DFT results

| crystal | symmetry | theory | result |
|---|---|---|---|
| Ba3S4I2 | C2/c | r2SCAN+rVV10 | average Bader volume per Ba atom 27.1 Å^3; average Bader volume per S atom 28.9 Å^3; average Bader volume per I atom 49.9 Å^3 |
| C6H9F6NdO9 | P-1 | r2SCAN+rVV10 | average Bader volume per Nd atom 15.7 Å^3; average Bader volume per H atom 3.0 Å^3; average Bader volume per C atom 5.1 Å^3; average Bader volume per O atom 16.0 Å^3; average Bader volume per F atom 14.9 Å^3 |
| BaCuTiSe3 | Cmcm | r2SCAN | average Bader volume per Ba atom 26.0 Å^3; average Bader volume per Cu atom 13.3 Å^3; average Bader volume per Ti atom 11.3 Å^3; average Bader volume per Se atom 29.7 Å^3 |
| CrPd3Au12 | P4/mmm | r2SCAN | average Bader volume per Cr atom 11.3 Å^3; average Bader volume per Pd atom 15.4 Å^3; average Bader volume per Au atom 17.7 Å^3 |
| W3Ge | Pm-3n | r2SCAN | average Bader volume per W atom 15.5 Å^3; average Bader volume per Ge atom 14.5 Å^3 |
| C13H7F4N | Pc | r2SCAN+rVV10 | average Bader volume per C atom 9.8 Å^3; average Bader volume per H atom 6.4 Å^3; average Bader volume per N atom 15.6 Å^3; average Bader volume per F atom 15.5 Å^3 |
| Sc3Ni | Immm | r2SCAN | average Bader volume per Sc atom 15.4 Å^3; average Bader volume per Ni atom 29.5 Å^3 |
| TiAu8Zn2 | C2/m | r2SCAN | average Bader volume per Ti atom 10.0 Å^3; average Bader volume per Au atom 18.8 Å^3; average Bader volume per Zn atom 11.5 Å^3 |
| ScCu4Ga2 | R-3m | r2SCAN | average Bader volume per Sc atom 11.9 Å^3; average Bader volume per Cu atom 13.2 Å^3; average Bader volume per Ga atom 18.1 Å^3 |
| Ti3GaC | Cmcm | r2SCAN | average Bader volume per Ti atom 11.1 Å^3; average Bader volume per Ga atom 23.2 Å^3; average Bader volume per C atom 13.7 Å^3 |
| Pt(SO4)2 (platinic sulfate) | P2_1/c | r2SCAN+rVV10 | average Bader volume per Pt atom 12.9 Å^3; average Bader volume per S atom 3.7 Å^3; average Bader volume per O atom 14.9 Å^3 |
| TlBiIn2Br6 | P2_1/c | r2SCAN+rVV10 | average Bader volume per Tl atom 31.9 Å^3; average Bader volume per Bi atom 21.9 Å^3; average Bader volume per In atom 30.9 Å^3; average Bader volume per Br atom 38.1 Å^3 |
| TaRuRhIn | F-43m | r2SCAN | average Bader volume per Ta atom 13.7 Å^3; average Bader volume per Ru atom 18.1 Å^3; average Bader volume per Rh atom 17.7 Å^3; average Bader volume per In atom 14.7 Å^3 |
| NH4LuP2O7 | P2_1/c | r2SCAN | average Bader volume per N atom 16.1 Å^3; average Bader volume per H atom 2.7 Å^3; average Bader volume per Lu atom 12.0 Å^3; average Bader volume per P atom 2.8 Å^3; average Bader volume per O atom 17.2 Å^3 |
| Zr3Ni2RhGa3 | P-62m | r2SCAN | average Bader volume per Zr atom 14.0 Å^3; average Bader volume per Ni atom 17.4 Å^3; average Bader volume per Rh atom 19.2 Å^3; average Bader volume per Ga atom 16.2 Å^3 |
| MnNbVSe4 | Cm | r2SCAN | average Bader volume per Mn atom 11.9 Å^3; average Bader volume per Nb atom 14.1 Å^3; average Bader volume per V atom 11.0 Å^3; average Bader volume per Se atom 26.5 Å^3 |
| ordered Sr0.5Ca0.5TiGeO5 | P2_1 | r2SCAN | average Bader volume per Sr atom 16.2 Å^3; average Bader volume per Ca atom 12.1 Å^3; average Bader volume per Ti atom 6.8 Å^3; average Bader volume per Ge atom 7.8 Å^3; average Bader volume per O atom 14.2 Å^3 |
| K3Ac3ZrS8 | R-3m | r2SCAN+rVV10 | average Bader volume per K atom 21.8 Å^3; average Bader volume per Ac atom 25.4 Å^3; average Bader volume per Zr atom 13.0 Å^3; average Bader volume per S atom 36.1 Å^3 |
| Li3TbAs2 | P-3m1 | r2SCAN | average Bader volume per Li atom 3.5 Å^3; average Bader volume per Tb atom 17.8 Å^3; average Bader volume per As atom 38.3 Å^3 |
| Co5CuGa6 | P2/m | r2SCAN | average Bader volume per Co atom 12.1 Å^3; average Bader volume per Cu atom 11.9 Å^3; average Bader volume per Ga atom 11.8 Å^3 |
| Fr2PdH6 | Fm-3m | r2SCAN | average Bader volume per Fr atom 45.2 Å^3; average Bader volume per Pd atom 18.3 Å^3; average Bader volume per H atom 11.2 Å^3 |
| CaCoRhGe2 | I-4m2 | r2SCAN | average Bader volume per Ca atom 13.2 Å^3; average Bader volume per Co atom 14.3 Å^3; average Bader volume per Rh atom 19.6 Å^3; average Bader volume per Ge atom 18.9 Å^3 |
| Pd13Al5 | C2/m | r2SCAN | average Bader volume per Pd atom 17.6 Å^3; average Bader volume per Al atom 6.3 Å^3 |
| Tl2BiFeO6 | C2/c | r2SCAN+U | average Bader volume per Tl atom 19.0 Å^3; average Bader volume per Bi atom 19.4 Å^3; average Bader volume per Fe atom 7.8 Å^3; average Bader volume per O atom 14.3 Å^3 |